Simulation summary

Compound  System  Method  Remark  Result
anatase TiO2:Mg (1 Mg replacing Ti, 1 O vacancy, 16-formula-unit cell)  lowest arrangement found, stress-free, space group Pm, the ideal anatase cell's axes a ≤ b, single domain at 0 K and fixed strain  DFT-PBEsol  the same calculation in r2SCAN+rVV10 missed its lab check; the cell is polar, so this may be a frozen ferroelectric's response  permittivity between fields of ±1 MV/cm (along b) 61.2; polarization induced by 1 MV/cm (along b, in the stiffer sense) 5.26 μC/cm²; energy density stored at 1 MV/cm (along b, in the stiffer sense) 2.55 J/cm³; polarization induced by 1 MV/cm (along b, in the softer sense) 5.40 μC/cm²; energy density stored at 1 MV/cm (along b, in the softer sense) 2.65 J/cm³
RP-phase Ca2TiO4  (001) film at -2% biaxial strain, space group Pbca, the ideal Ruddlesden-Popper cell's axes a ≤ b, single domain at 0 K and fixed strain  r²SCAN+rVV10 with PBEsol's Born charges and ε∞  this method missed its lab check  permittivity between fields of ±1 MV/cm (normal to the film) 19.3; polarization induced by 1 MV/cm (normal to the film) 1.62 μC/cm²; energy density stored at 1 MV/cm (normal to the film) 0.81 J/cm³
perovskite CaTiO3:Sn (6 Sn_Ti per 8 f.u.)  single-domain crystal at 0 K modeled by one zero-stress SQS, strain held fixed, space group P21, pseudocubic lattice constants a ≤ b ≤ c  r²SCAN+rVV10 with PBEsol's Born charges and ε∞  not checked against measurements; r2SCAN+rVV10 overestimates undoped CaTiO3's permittivity  permittivity between fields of ±1 MV/cm (along a) 26.8; polarization induced by 1 MV/cm (along a, in the stiffer sense) 2.14 μC/cm²; energy density stored at 1 MV/cm (along a, in the stiffer sense) 1.05 J/cm³; polarization induced by 1 MV/cm (along a, in the softer sense) 2.43 μC/cm²; energy density stored at 1 MV/cm (along a, in the softer sense) 1.25 J/cm³
RP-phase Ca2HfO4  (001) film at +2% biaxial strain, space group Pbca, the ideal Ruddlesden-Popper cell's axes a ≤ b, single domain at 0 K and fixed strain  DFT (LDA)  not checked against measurements  permittivity between fields of ±1 MV/cm (normal to the film) 13.2; polarization induced by 1 MV/cm (normal to the film) 1.08 μC/cm²; energy density stored at 1 MV/cm (normal to the film) 0.54 J/cm³
rock-salt MgO  (001) film clamped to the lattice of TiN, space group I4/mmm, pseudocubic axes a ≤ b, single domain at 0 K and fixed strain  r²SCAN+rVV10 with PBEsol's Born charges and ε∞  not checked against measurements; functionals give different space groups; r2SCAN+rVV10 misses the rise in permittivity seen in real (Be,Mg)O films  permittivity between fields of ±1 MV/cm (normal to the film) 8.72; polarization induced by 1 MV/cm (normal to the film) 0.68 μC/cm²; energy density stored at 1 MV/cm (normal to the film) 0.34 J/cm³
rutile-structured TiO2 with 2 gallium substituted for titanium and 2 interstitially incorporated lithium per 8 formula units  minimum-energy configuration among those tried, relaxed to σ = 0, SG C2, ideal rutile axes a ≤ b, one domain, 0 K, constant strain  DFT (LDA)  the same calculation in r2SCAN+rVV10 missed its lab check; functionals give different forms of the rutile cell; undoped rutile TiO2 comes out much too soft  permittivity between fields of ±1 MV/cm (along c) 68.7; polarization induced by 1 MV/cm (along c, in the stiffer sense) 5.81 μC/cm²; energy density stored at 1 MV/cm (along c, in the stiffer sense) 2.87 J/cm³; polarization induced by 1 MV/cm (along c, in the softer sense) 6.19 μC/cm²; energy density stored at 1 MV/cm (along c, in the softer sense) 3.12 J/cm³
perovskite BaTiO3  (111) film at 0% biaxial strain, space group Cm, pseudocubic axes a ≤ b ≤ c, single domain at 0 K and fixed strain  r²SCAN+rVV10 with PBEsol's Born charges and ε∞  this method missed its lab check; functionals give different space groups; the cell is polar, so this may be a frozen ferroelectric's response  permittivity between fields of ±1 MV/cm (normal to the film) 62.2; polarization induced by 1 MV/cm (normal to the film, in the stiffer sense) 4.98 μC/cm²; energy density stored at 1 MV/cm (normal to the film, in the stiffer sense) 2.48 J/cm³
perovskite phase of CaZrO3  Pnma (No. 62), zero-stress lattice, pseudocubic setting a ≤ b ≤ c, mechanically clamped single domain at 0 K  DFT-PBEsol  not checked against measurements  permittivity between fields of ±1 MV/cm (along a) 56.1; polarization induced by 1 MV/cm (along a) 4.88 μC/cm²; energy density stored at 1 MV/cm (along a) 2.41 J/cm³
(Zn, Ta) co-doped anatase TiO2 (1 Zn_Ti + 2 Ta_Ti in 8 f.u.)  T = 0 K, single domain, strain fixed at the zero-stress geometry, most favorable configuration found, SG Cm, ideal anatase cell axes, a ≤ b  DFT-PBEsol  the same calculation in r2SCAN+rVV10 missed its lab check; the cell is polar, so this may be a frozen ferroelectric's response  permittivity between fields of ±1 MV/cm (along a) 73.7; polarization induced by 1 MV/cm (along a) 6.44 μC/cm²; energy density stored at 1 MV/cm (along a) 2.79 J/cm³
perovskite SmScO3  stress-free, space group Pnma, pseudocubic axes a ≤ b ≤ c, single domain at 0 K and fixed strain  r²SCAN+rVV10 with PBEsol's Born charges and ε∞  not checked against measurements  permittivity between fields of ±1 MV/cm (along a) 24.7; polarization induced by 1 MV/cm (along a) 2.10 μC/cm²; energy density stored at 1 MV/cm (along a) 1.04 J/cm³
perovskite-phase SrTiO3 with Y occupying 1 of the Sr sites and Al occupying 1 of the Ti sites in 8 formula units  single-domain crystal at 0 K modeled by one zero-stress SQS, strain held fixed, space group P1, pseudocubic lattice constants a ≤ b ≤ c  r²SCAN+rVV10 with PBEsol's Born charges and ε∞  this method missed its lab check; the cell is polar, so this may be a frozen ferroelectric's response; omits the quantum motion that keeps real SrTiO3 non-polar  permittivity between fields of ±1 MV/cm (along a) 136; polarization induced by 1 MV/cm (along a, in the stiffer sense) 10.03 μC/cm²; energy density stored at 1 MV/cm (along a, in the stiffer sense) 4.14 J/cm³; polarization induced by 1 MV/cm (along a, in the softer sense) 13.79 μC/cm²; energy density stored at 1 MV/cm (along a, in the softer sense) 5.36 J/cm³
perovskite-phase SrTiO3 with Y occupying 1 of the Ti sites and F occupying 1 of the O sites in 4 formula units  0 K clamped monodomain response, lowest-energy atomic arrangement found, zero-stress geometry in P1, axes apc ≤ bpc ≤ cpc  DFT (LDA)  the same calculation in r2SCAN+rVV10 missed its lab check; the cell is polar, so this may be a frozen ferroelectric's response; omits the quantum motion that keeps real SrTiO3 non-polar  permittivity between fields of ±1 MV/cm (along a) 96.8; polarization induced by 1 MV/cm (along a, in the stiffer sense) 5.88 μC/cm²; energy density stored at 1 MV/cm (along a, in the stiffer sense) 2.65 J/cm³; polarization induced by 1 MV/cm (along a, in the softer sense) 11.08 μC/cm²; energy density stored at 1 MV/cm (along a, in the softer sense) 5.50 J/cm³
anatase TiO2 supercell of 8 formula units with 1 Ti replaced by Lu and 1 H added interstitially  T = 0 K, single domain, strain fixed at the zero-stress geometry, most favorable configuration found, SG Cm, ideal anatase cell axes, a ≤ b  DFT (LDA)  the same calculation in r2SCAN+rVV10 missed its lab check  permittivity between fields of ±1 MV/cm (along b) 55.7; polarization induced by 1 MV/cm (along b, in the stiffer sense) 4.73 μC/cm²; energy density stored at 1 MV/cm (along b, in the stiffer sense) 2.30 J/cm³; polarization induced by 1 MV/cm (along b, in the softer sense) 4.96 μC/cm²; energy density stored at 1 MV/cm (along b, in the softer sense) 2.45 J/cm³
perovskite phase of LaScO3  single-domain Pnma film, (001) epitaxy, isotropic in-plane strain 0%, pseudocubic b ≥ a, lattice vectors held fixed, 0 K  DFT-PBEsol  not checked against measurements  permittivity between fields of ±1 MV/cm (normal to the film) 31.2; polarization induced by 1 MV/cm (normal to the film) 2.68 μC/cm²; energy density stored at 1 MV/cm (normal to the film) 1.34 J/cm³
periodic (001) heterostructure of rutile-structured TiO2 and GeO2  3 and 1 cation planes in turn, stress-free, space group Amm2, the ideal rutile cell's axes a ≤ b, single domain at 0 K and fixed strain  DFT-PBEsol  the same calculation in r2SCAN+rVV10 missed its lab check; the cell is polar, so this may be a frozen ferroelectric's response; undoped rutile TiO2 comes out much too soft  permittivity between fields of ±1 MV/cm (normal to the layers) 122; polarization induced by 1 MV/cm (normal to the layers) 10.69 μC/cm²; energy density stored at 1 MV/cm (normal to the layers) 5.05 J/cm³
a (110) superlattice of rock-salt SrO and BaO  3 and 1 cation planes in turn, stress-free, space group Pmmm, pseudocubic axes a ≤ b, single domain at 0 K and fixed strain  DFT-PBEsol  not checked against measurements  permittivity between fields of ±1 MV/cm (normal to the layers) 29.7; polarization induced by 1 MV/cm (normal to the layers) 2.54 μC/cm²; energy density stored at 1 MV/cm (normal to the layers) 1.27 J/cm³